Computed values

Compound	Symmetry	Theory	CBM effective mass [mₑ]
cubic CsPbF3	Pm-3m, No. 221	GGA-PBE	0.45